{"formula": "Y2Ga6As7N", "sg": "Amm2", "xc": "r2SCAN", "remark": "doubtful: the cell and its end members may not have kept one structure", "ΔH_mix relative to YGa₃N₄ (Pmm2) and YGa₃As₄ (Pmm2) [meV atom⁻¹]": 105.9}